Compound	Symmetry	System	Functional	Result
CuIn2AsSe2	I-4m2	on the lattice of CuIn2AsTe2	vdW-DF2	calculated band-gap energy 0.0 eV
CuMgP	P4/nmm, #129	-	DFT-LDA	formation energy per atom -0.5 eV per atom